First-principles data

Task: estimate the r²SCAN result for the 193Ir Mössbauer spectrum of CaTiIrO6 in P-31c.
Answer: isomeric shift of iridium referred to Ir metal 0.83 mm/s

Q: What does r²SCAN give for BaBiO3 in Pm-3m?
A: The bulk elastic modulus is 122 GPa.
Experiment gives BaBiO3 (C2/m) a bulk modulus of 157 GPa (high-pressure X-ray diffraction).

Task: estimate the r2SCAN+rVV10 result for BaCu2Sb4 in Fddd, #70.
Answer: lightness (L*) 74, CIELAB a* (+ red, − green) -2, color parameter b* 1 and chroma in the CIE L*a*b* colour space 2

Q: What does HSE give for Cs2MnSnBr6 in Fm-3m, #225?
A: The calculated direct gap Eg^dir is 2.81 eV and the calculated electronic band gap Eg with SOC included is 2.68 eV.

Q: What does r²SCAN give for Tl5Cu14Se10 in C2/m, #12?
A: The unscreened Drude ħω_p is 1.18 eV, the smallest principal Drude plasma energy ħω_p is 0.56 eV, the first (lowest) plasmon energy is 12.97 eV, the solar absorptance αs (opaque) is 65 %, the visible light transmittance of a 10 nm film is 38 % and the hyperbolic bandwidth is 0.18 eV.

Task: estimate the r²SCAN result for SrAgSn2 in Cmcm, #63.
Answer: mean Sr Bader volume 21.3 Å^3, mean Ag Bader volume 25.1 Å^3 and mean Sn Bader volume 32.6 Å^3

Task: estimate the r2SCAN+U shifted to the HSE06 gap result for FrFe(SeO4)2 in R-3, #148.
Answer: refractive index perpendicular to the c axis at 589 nm 1.79 and n (E ∥ c, λ = 589 nm) 1.78

Q: What does r²SCAN give for LaNi5Zn7 in Imm2, #44?
A: The R at λ = 450 nm is 55 %, the R at λ = 550 nm is 59 %, the R at λ = 633 nm is 61 % and the R at λ = 650 nm is 61 %.

Q: What does r²SCAN give for Sc4BBi2 in I4/mmm?
A: The unscreened Drude ħω_p is 2.20 eV, the smallest principal Drude plasma energy ħω_p is 2.00 eV, the first (lowest) plasmon energy is 14.65 eV, the solar absorptance αs (opaque) is 55 %, the visible light transmittance of a 10 nm film is 34 % and the hyperbolic bandwidth is 0.00 eV.

Task: estimate the r²SCAN result for Ra2Eu(BO3)2 in C2/m, #12.
Answer: Ra-6d N(EF) per eV per Ra atom 0.002, Eu-5d N(EF) per eV per Eu atom 0.001, Eu-4f N(EF) per eV per Eu atom 0.47, B-2p N(EF) per eV per B atom 0.001 and O-2p N(EF) per eV per O atom 0.001

Q: What does HSE give for TlCuRuCl6 in P2_1, #4?
A: The calculated band-gap energy is 1.41 eV.

Task: estimate the r²SCAN result for Sr2Cu2Al3 in C2/m.
Answer: hyperbolic bandwidth 0.00 eV and average interband contribution to Im(ε) in the 800–2500 nm range 28

Task: estimate the r2SCAN+rVV10 result for BaCuSnP in P4/nmm.
Answer: absorption cross section per unit volume of a small sphere in water from 400 to 700 nm 23 μm²/μm³ and absorption cross section per unit volume of a small sphere in water from 700 to 1350 nm 4.6 μm²/μm³

Task: estimate the r2SCAN+rVV10 result for LiPuI4 in P2/m, #10.
Answer: conduction-band density-of-states effective mass 21 m0, NC (300 K) 2.4e+21 cm⁻³, spacing of the two lowest conduction bands in the spin channel of the CBM 0.16 eV, valence-band density-of-states effective mass 26 m0, effective DOS Nv (T = 300 K) 3.3e+21 cm⁻³ and VB1–VB2 splitting in the spin channel of the VBM 0.04 eV

Task: estimate the r²SCAN result for GdCrS3 in Pnma, #62.
Answer: abs(CQ) for Cr 7.75 MHz and highest Cr NQR frequency 4.15 MHz

Q: What does r2SCAN+rVV10 give for YScBr6 in C2, #5?
A: The electron effective mass parallel to the layers is 2.3 m0, the conduction-band density-of-states effective mass is 2.8 m0, the NC (300 K) is 1.2e+20 cm⁻³, the energy separation between the two lowest conduction bands is 0.05 eV, the effective hole mass is 1.7 m0 and the mh* (∥ layers) is 4.0 m0.